When randomly placed Si atoms on Pd sites in hexagonal palladium silicide (Pd2Si) (P-62m, no. 189) (Pd-site fraction 5%, overall site fraction 3.2/100) is calculated with DFT-PBEsol (remark: a cell changed shape, which a film might not allow), the typical Si–Si nearest-neighbor distance is 3.20 Å, the typical distance d(Si–Pd) to the closest Pd atom is 2.40 Å and the typical Pd–Pd nearest-neighbor distance is 2.79 Å.